A neutral Cl vacancy in CsCrVCl6 (P312) (27-atom cell) was studied in WC, where its net spin moment of the cell equals 19 μB and its largest spin moment on one atom equals 3.708 μB.

Experiment gives undoped HfS3 (ZrSe3 type, P21/m) an optical gap of 2.8 eV (optical absorption). A Ru-for-Hf substitution in HfS3 (P21/m) (1 in 8) was studied in HSE06+D3, where its calculated widest gap near the Fermi level equals 2.185 eV and its calculated gap between filled and empty levels equals 2.185 eV.

Within r2SCAN+D3(BJ), a freestanding sheet of Ni2Se3S (C2/m) (2 layers) is found to have a cleavage energy of 0.61 J/m2.

Within hybrid DFT (HSE06), Hf2CuGe(010) surface (P21/m) (3.7 Å film) is found to have a calculated band gap of 0.00 eV.

Within DFT (r2SCAN), a neutral H interstitial defect in RuRh2Al3 (P4/mmm) (24-atom cell) is found to have a largest shift of a host atom of 0.112 Å.

LiMgPtSb (F-43m) was studied in rMS-RPBEl, where its density of states within about 0.2 eV of the Fermi level equals 0.118 states/eV per atom.

Within DFT (PBEsol), W2FeB2 (P4/mbm) is found to have a density of states within about 0.4 eV of the Fermi level of 0.519 states/eV per atom, a spin polarisation near the Fermi level of -35.47 % and a largest spin moment on one atom of 1.530 μB.

Within vdW-DF2, the (010) surface of TiCoSi (P21/m) (7.3 Å film) is found to have a density of states within about 0.2 eV of the Fermi level of 0.878 states/eV per atom.

Within r2SCAN+SOC, a Ti-for-Zr substitution in Zr2Co (I4/mcm) (1 in 16) (remark: doubtful: it includes the strain energy of another functional's geometry) is found to have a substitution energy of 0.14 eV.

A neutral Ta-on-Cr antisite defect in Ta2CrFe3 (R-3m) (24-atom cell) was studied in hybrid DFT (HSE06), where its density of states within about 0.4 eV of the Fermi level equals 0.406 states/eV per atom, its spin polarisation near the Fermi level equals 42.06 %, its net spin moment of the cell equals 31.91 μB and its largest spin moment on one atom equals 2.857 μB.

Within DFT (PBEsol), a (110) thin film of In2PSb (about 9 Å thick, with N for the outermost P) is found to have a mean distance to the nearest neighbour of 2.404 Å, a height between the outermost atoms of 7.046 Å and a distance from a replaced site to the nearest atom of the rest of the film of 2.103 Å.

Within DFT (PBEsol), the (110) surface of HfTa3Si2 (Fmm2) (6.6 Å film) is found to have a surface energy of 2.68 J/m2.

Within vdW-DF-C09, a Zr-for-Sc substitution in ScBr2I (C2/m) (1 in 8) (remark: doubtful: it includes the strain energy of another functional's geometry) is found to have a substitution energy of 1.86 eV.

Within DFT (PBEsol), Rh2Pd (P-3m1) is found to have a density of states within about 0.2 eV of the Fermi level of 1.607 states/eV per atom and a mean Fermi velocity of 3.677 10⁵ m/s.

CuSbTe (Pnma) was studied in DFT (r2SCAN), where its lowest optical phonon at the zone centre (negative if imaginary) equals 31.61 cm⁻¹.

A neutral Ba vacancy (next to 4 Au and 8 Zn) in Ba2AuZn3 (Fmmm) (36-atom cell) was studied in HSE12s, where its density of states within about 0.4 eV of the Fermi level equals 0.618 states/eV per atom.

Ag substituting for Zn in ZnAl2Se3Te (P1) (1 in 5) was studied in BLYP+D3(BJ), where its net spin moment of the cell equals 0.997 μB and its largest spin moment on one atom equals 0.350 μB.

Bi substituting for Mg in Cs3MgH5 (I4/mcm) (1 in 4) was studied in DFT (PBEsol), where its net spin moment of the cell equals 1.001 μB and its largest spin moment on one atom equals 0.217 μB.

Within DFT (r2SCAN), a neutral Ca vacancy (5-fold site) in Ca5Ge3 (I4/mcm) (32-atom cell) (remark: doubtful: the average over energy may be far from the value at the Fermi level itself, and can even change the other way) is found to have a density of states within about 0.4 eV of the Fermi level of 0.499 states/eV per atom.

As measured, undoped AgInS2 (chalcopyrite, I-42d) has a band gap of 1.9 eV. A Se-for-In substitution in chalcopyrite AgInS2 (I-42d) (1 in 8) was studied in hybrid DFT (HSE06) (remark: doubtful: a hybrid seldom loses a moment, so this one has probably kept a false state from its start), where its calculated widest gap near the Fermi level equals 1.115 eV, its calculated gap between filled and empty levels equals 0.000 eV, its net spin moment of the cell equals 0.000 μB and its largest spin moment on one atom equals 0.000 μB.

The (101) surface of V4W3 (I4/mmm) (9.1 Å film) was studied in DFT (PBEsol), where its surface energy equals 3.53 J/m2.

Within DFT (LDA), a neutral Ge-on-Ni antisite defect (next to 2 Ni, 2 Pd and 6 Si) in PdNi7Ge2Si6 (Pm) (32-atom cell) is found to have a density of states within about 0.4 eV of the Fermi level of 0.361 states/eV per atom.

Within DFT (PBEsol), AuAg3In8 (Pm-3m) is found to have an energy of formation of -0.09 eV/atom.

Within DFT (PBEsol), a neutral Si vacancy (site 1 of 3) in La2Rh3GaSi4 (P-4m2) (30-atom cell) is found to have a density of states within about 0.4 eV of the Fermi level of 0.553 states/eV per atom.

When Ni2Si (Pnma) is measured, the band gap is 0 eV (metallic, no gap). Ni2Si (Pmmn) was studied in hybrid DFT (HSE06), where its calculated band gap equals 0.00 eV.

Within HSE12s, the (100) surface of CaMgAuAl (C2/m) (10.3 Å film) (remark: doubtful: it includes the strain energy of another functional's geometry) is found to have a surface energy of 0.69 J/m2.

Within r2SCAN+SOC, SrZn3(100) surface (Pmmn) (10.7 Å film) is found to have a work function of 3.51 eV.

Y2OBr2 (C2/m) was studied in DFT (r2SCAN) (remark: doubtful: it includes the strain energy of another functional's geometry), where its energy of formation equals -2.57 eV/atom.

MgBeSi2As3P (P1) was studied in PET-OMAD-S (machine-learned potential), where its transverse speed of sound in a polycrystal equals 3.276 km/s and its elastic Debye temperature equals 397.7 K.

A neutral Pb vacancy (site 2 of 8) in Pb8S5Se3 (Pmm2) (32-atom cell, from the pure elements) was studied in DFT (r2SCAN), where its defect formation energy equals 2.53 eV.

Within PET-MAD-S 1.6+D3(BJ) (machine-learned potential), Rb3SF (Pm-3m) is found to have a bulk modulus of 26 GPa.

Cu substituting for Mo in 2H-MoS2 (P63/mmc) (12.5% Cu) was studied in r2SCAN+D3(BJ), where its calculated widest gap near the Fermi level equals 0.319 eV and its calculated gap between filled and empty levels equals 0.000 eV.